DFT results

Compound & Space group & System & measured & Theory & Result \\
\hline
barium oxide (BaO) & No. 194 & - & BaO (phase not stated): band gap 3.98 eV (2 K, direct, at X) & DFT (PBEsol) & calculated band gap 2.15 eV \\
BeTe & F-43m & +0.5% biaxial strain in the (111) plane & - & TM & volume per atom 22.2 A^3/atom \\